| Formula | Space group | Theory | Density of states within about 0.4 eV of the Fermi level [states/eV per atom] |
|---|---|---|---|
| hafnium(IV) telluride | P-3m1 | optB88-vdW | 0.262 |
| ZrP2 | Pnma | GGA-PBE | 0.172 |